Formula & Symmetry & Functional & V/N [Å3/atom] \\
\hline
CsHoS$_{2}$ & No. 194 & r²SCAN+rVV10 & 28.1 \\
La$_{3}$Th & No. 221 & r²SCAN+rVV10 & 33.9 \\
Li$_{15}$Cu$_{8}$Al$_{6}$ & No. 166 & r2SCAN & 13.6 \\
MgHf$_{2}$S$_{4}$ & No. 10 & r2SCAN & 19.6 \\